triclinic VAgICl6 [P1] by r²SCAN+rVV10 → effective density of valence states at 300 K 1.6e+20 per cm³, distance to the next valence band of its spin 0.22 eV, distance to the valence top of the other spin 0.22 eV